DFT results

crystal & symmetry & theory & DOS near E$_{F}$ (about ±0.4 eV) [states/eV per atom] \\
\hline
YSc$_{3}$Ge$_{8}$ & No. 21 & r2SCAN+SOC & 0.385 \\